formula; symmetry; theory; remark; result
Y3MgAg4; P4/mmm; r²SCAN; metallic, and in good metals electrons carry most of the heat; "K/μ 3.12; compressional wave velocity 3.85 km s⁻¹; v_t 1.83 km s⁻¹; Debye velocity 2.05 km s⁻¹; T_D 216 K; κ_min 0.52 W/(m K)"
TiCu3Ga; Cmcm; r²SCAN; -; average interband contribution to Im(ε) in the 800–2500 nm range 30
Ti4MoFe3; No. 123; r²SCAN; -; "orbital-resolved DOS at E_F for Ti 3d (eV⁻¹ per Ti atom) 0.33; orbital-resolved DOS at E_F for Mo 4d (eV⁻¹ per Mo atom) 1.21; orbital-resolved DOS at E_F for Fe 3d (eV⁻¹ per Fe atom) 0.27"
Na2PtO3; No. 70; r²SCAN; -; E_coh with spin-orbit coupling 3.99 eV atom⁻¹
ScHfCu6; No. 25; r²SCAN; -; "elastic tensor component C44 48.2 GPa; elastic tensor component C55 25.5 GPa; elastic tensor component C66 39.6 GPa"
Ta4AlGe; No. 124; r²SCAN; -; ρλ along the worst axis 29.8 ×10⁻¹⁶ Ω m²
C7H12O10SZn; No. 9; r²SCAN+rVV10 shifted to the HSE06 gap; -; "n (λ = 589 nm, E at 20° to c) 1.55; RI at 589 nm (along b) 1.80; principal refractive index at 589 nm (25° from a) 1.81"
Sc4HfP5; No. 71; r²SCAN; -; ρλ along the worst axis 37.3 ×10⁻¹⁶ Ω m²
CoRhAl2; No. 123; r²SCAN; -; "mean Bader atomic volume of cobalt 16.9 Å3; mean Bader atomic volume of rhodium 22.6 Å3; mean Bader atomic volume of aluminum 5.2 Å3"
BaCuSF; P4/nmm; r²SCAN shifted to the HSE06 gap; -; "refractive index at 589 nm (E ⊥ c) 2.39; RI at 589 nm (along c) 2.21"
NaCrV2O7; No. 5; r²SCAN+U; -; "valence-band hole effective mass at an angle of 3° to c 2.5 mₑ; m_h* (3° from a*) 20 mₑ; hole effective mass along [010] 29 mₑ"
Sr7YbIr2O12; R32; r²SCAN; -; "orbital-resolved DOS at E_F for Sr 4d (eV⁻¹ per Sr atom) 0.037; orbital-resolved DOS at E_F for Yb 5d (eV⁻¹ per Yb atom) 0.055; orbital-resolved DOS at E_F for Yb 4f (eV⁻¹ per Yb atom) 0.095; orbital-resolved DOS at E_F for Ir 5d (eV⁻¹ per Ir atom) 2.43; orbital-resolved DOS at E_F for O 2p (eV⁻¹ per O atom) 0.26"
ScMgNi2; No. 123; r²SCAN; -; "reflection dip wavelength λ_dip 520 nm; reflectivity at the dip 39 %"
C4H7N3O2S; P2/c; r²SCAN+rVV10; -; ΔE(VB1–VB2) 0.00 eV
Ca2Pt7AlP3; No. 119; r²SCAN; -; "Re ε_r at 633 nm wavelength 0.13; imaginary relative permittivity (2nk) at 633 nm 22"
C4H8F2O6Pb2S2; C2/c; r²SCAN+rVV10; -; elastic tensor component C46 1.0 GPa